Calculated properties

Hf substituting for Zn, with H added, near the a-Al₂O₃/a-InGaZn₄O₇ interface, distance from interface 1 into the amorphous InGaZn₄O₇: 2.3 Å
functional: TASK
remark: one site in one model; shallow levels aren't counted
stable charge state at the VBM of amorphous InGaZn₄O₇: 3 e
q at EF = E_CBM of amorphous InGaZn₄O₇: 1 e

an O vacancy near the interface of amorphous HfO2 on amorphous InGaZn4O7, 0.9 Å into the amorphous InGaZn4O7 from interface 2, at a site bonded to 1 Hf + 1 In + 2 Zn
functional: HISS
remark: one site in one model; shallow levels aren't counted; a nearby site is lower; a lower state of another sort isn't counted; a lower structure may be missing
stable charge state at the VBM of amorphous InGaZn₄O₇: 2 e
q at EF = E_CBM of amorphous InGaZn₄O₇: 0.00 e